LaAgZn2(100) surface [Pnma], 10.5 Å film by BEEF-vdW → computed band-gap energy 0.0 eV
Cd2Zn3SSe4 [C2], neutral Se vacancy (next to 1 Cd and 3 Zn), 40-atom cell by SG4 → computed largest Eg near the Fermi energy 1.161 eV, computed occupied-unoccupied gap 1.161 eV
Yb2NbAsO8 [I-4m2] by MGGAC → harmonic mean of the directional hole effective masses 7.087 m0
MgZr2In [P4/mmm], Zn substituting for In, 1 in 8 by r²SCAN+SOC (remark: doubtful: it includes the strain energy of another functional's geometry) → substitution energy E_sub 0.7 eV